Simulation summary

crystal; symmetry; functional; result
Rb3Ta(O2)4 (rubidium tetraperoxotantalate); #121; crystal optics for second-harmonic generation (r2SCAN's bands, shifted to HSE06's gap); "shortest phase-matched harmonic 637 nm; birefringence at 1064 nm 0.010"
ordered Hf0.25Zr0.75O2; #121; crystal optics for second-harmonic generation (r2SCAN's bands, shifted to HSE06's gap); "shortest phase-matched harmonic 301 nm; birefringence at 1064 nm 0.113; walk-off of the best phase-matched direction at 1064 nm 3.0 degrees"
Ag2S4SnSr; #23; crystal optics for second-harmonic generation (r2SCAN+rVV10's bands, shifted to HSE06's gap); "shortest phase-matched harmonic 1295 nm; birefringence at 1550 nm 0.275"